Computed values

gaseous CrO(OH), name: hydroxooxochromium by CCSD(T)//ωB97X-D3(BJ) (remark: not checked against measurements; spin-contaminated) => IE_ad 8.66 eV, EA_v 0.82 eV, E(neutral) − E(anion) at the anion's equilibrium geometry 1.60 eV
gaseous GeOBr2, name: dibromooxogermanium by PBE0-D3(BJ)//ωB97X-D3(BJ) (remark: not checked against measurements) => IE_ad 9.88 eV, EA_v 1.36 eV, adiabatic electron affinity 2.68 eV, E(neutral) − E(anion) at the anion's equilibrium geometry 3.72 eV
gaseous RuO2, name: ruthenium dioxide by PBE0-D3(BJ)//ωB97X-D3(BJ) (remark: not checked against measurements) => IE_ad 9.89 eV, EA_v 2.18 eV, adiabatic electron affinity 2.28 eV, E(neutral) − E(anion) at the anion's equilibrium geometry 2.33 eV
gaseous CrBr2, name: chromium dibromide by ωB97M-V//ωB97X-D3(BJ) (remark: not checked against measurements) => IE_ad 9.57 eV, EA_v 2.40 eV, adiabatic electron affinity 2.75 eV, E(neutral) − E(anion) at the anion's equilibrium geometry 2.84 eV
gaseous ReO3(NH2), name: amidotrioxorhenium by B2GP-PLYP-D3(BJ)//ωB97X-D3(BJ) (remark: not checked against measurements) => IE_ad 10.84 eV, EA_v 0.47 eV, adiabatic electron affinity 1.18 eV, E(neutral) − E(anion) at the anion's equilibrium geometry 1.61 eV
gaseous AsFCl2, name: dichlorofluoroarsine by CCSD(T)//ωB97X-D3(BJ) (remark: not checked against measurements) => IE_ad 10.82 eV, adiabatic electron affinity 1.55 eV, E(neutral) − E(anion) at the anion's equilibrium geometry 3.73 eV
gaseous TiCl3(AsH3), name: (arsine)trichlorotitanium by ωB97M-V//ωB97X-D3(BJ) (remark: not checked against measurements) => IE_ad 7.72 eV
gaseous ZrCl, name: zirconium monochloride by PBE0-D3(BJ)//ωB97X-D3(BJ) (remark: not checked against measurements; a ground state's spin is unsure) => IE_ad 6.62 eV, EA_v 0.92 eV, adiabatic electron affinity 0.95 eV
gaseous CoCp(CO)(N2), name: carbonyl(cyclopentadienyl)(dinitrogen)cobalt by B2GP-PLYP-D3(BJ)//ωB97X-D3(BJ) (remark: not checked against measurements; the double hybrid and the other functionals disagree; a ground state's spin is unsure; spin-contaminated) => IE_ad 7.64 eV
gaseous AuCl3, name: gold trichloride by B2GP-PLYP-D3(BJ)//ωB97X-D3(BJ) (remark: not checked against measurements) => adiabatic IP (cation undergoes rearrangement) 10.12 eV, EA_v 4.09 eV, adiabatic electron affinity 4.45 eV, E(neutral) − E(anion) at the anion's equilibrium geometry 4.72 eV
gaseous OsS2, name: osmium disulfide by ωB97M-V//ωB97X-D3(BJ) (remark: not checked against measurements) => IE_ad 8.71 eV, EA_v 2.64 eV, adiabatic electron affinity 3.03 eV
gaseous AlF2(py), name: difluoro(pyridine)aluminium by ωB97M-V//ωB97X-D3(BJ) (remark: not checked against measurements) => IE_ad 5.42 eV
gaseous (CF3)2CCN by ωB97M-V//ωB97X-D3(BJ) (remark: not checked against measurements) => IE_ad 10.94 eV
gaseous RhCl2(NH2), name: amidodichlororhodium by CCSD(T)//ωB97X-D3(BJ) (remark: not checked against measurements; a ground state's spin is unsure; spin-contaminated) => IE_ad 9.13 eV
gaseous AlH2(CF3), name: dihydrido(trifluoromethyl)aluminium by B2GP-PLYP-D3(BJ)//ωB97X-D3(BJ) (remark: not checked against measurements) => adiabatic IP (cation undergoes rearrangement) 9.62 eV, EA_v 0.51 eV, adiabatic electron affinity 0.98 eV, E(neutral) − E(anion) at the anion's equilibrium geometry 1.80 eV
gaseous SiClBrI2, name: bromochlorodiiodosilane by r²SCAN-D4//ωB97X-D3(BJ) (remark: not checked against measurements) => adiabatic IP (cation undergoes rearrangement) 9.20 eV, EA_v 0.55 eV, adiabatic electron affinity 1.76 eV, E(neutral) − E(anion) at the anion's equilibrium geometry 2.79 eV
gaseous [GaH3]2, name: gallium trihydride dimer by CCSD(T)//ωB97X-D3(BJ) (remark: not checked against measurements) => ionization energy (adiabatic, cation in loosely held pieces) 9.05 eV, adiabatic electron affinity (anion optimises to a rearranged structure) 0.65 eV, VDE of the anion after isomerisation 2.98 eV
gaseous GeCl2(NHtBu), name: (tert-butylamido)dichlorogermanium by ωB97M-V//ωB97X-D3(BJ) (remark: not checked against measurements) => IE_ad 7.29 eV
gaseous ZrBr3, name: zirconium tribromide by ωB97M-V//ωB97X-D3(BJ) (remark: not checked against measurements) => IE_ad 7.75 eV
gaseous Ir(OAc), name: (acetato)iridium by CCSD(T)//ωB97X-D3(BJ) (remark: not checked against measurements; a ground state's spin is unsure) => IE_ad 7.65 eV, EA_v 1.37 eV
gaseous RuS, name: ruthenium monosulfide by CCSD(T)//ωB97X-D3(BJ) (remark: not checked against measurements; a ground state's spin is unsure) => IE_ad 8.28 eV
gaseous AlClBr, name: bromochloroaluminium by CCSD(T)//ωB97X-D3(BJ) => IE_ad 7.68 eV
gaseous NI3, name: nitrogen triiodide by r²SCAN-D4//ωB97X-D3(BJ) (remark: not checked against measurements) => IE_ad 8.09 eV, EA_v 2.37 eV, adiabatic electron affinity 3.05 eV, E(neutral) − E(anion) at the anion's equilibrium geometry 2.90 eV
gaseous Mo(C2H4)(CO)4, name: tetracarbonyl(ethylene)molybdenum by ωB97M-V//ωB97X-D3(BJ) (remark: not checked against measurements; far from the other functionals) => IE_ad 7.42 eV
gaseous CF3C(CF2)CH2 by ωB97M-V//ωB97X-D3(BJ) (remark: not checked against measurements) => IE_ad 8.07 eV
gaseous BCl2(NH2), name: aminodichloroborane by CCSD(T)//ωB97X-D3(BJ) (remark: not checked against measurements) => IE_ad 10.64 eV
gaseous CrO3, name: chromium trioxide by r²SCAN-D4//ωB97X-D3(BJ) (remark: the double hybrid and the other functionals disagree) => IE_ad 11.25 eV
gaseous Ni(EtCp), name: (ethylcyclopentadienyl)nickel by r²SCAN-D4//ωB97X-D3(BJ) (remark: a ground state's spin is unsure) => IE_ad 6.33 eV
gaseous Mo(CO)2(NO), name: dicarbonyl(nitrosyl)molybdenum by ωB97M-V//ωB97X-D3(BJ) (remark: not checked against measurements) => IE_ad 6.55 eV
gaseous GaMeBr2, name: dibromo(methyl)gallium by ωB97M-V//ωB97X-D3(BJ) (remark: not checked against measurements) => IE_ad 9.80 eV, adiabatic electron affinity 1.27 eV, E(neutral) − E(anion) at the anion's equilibrium geometry 2.44 eV
gaseous FCO, name: fluoroformyl radical by PBE0-D3(BJ)//ωB97X-D3(BJ) => IE_ad 9.45 eV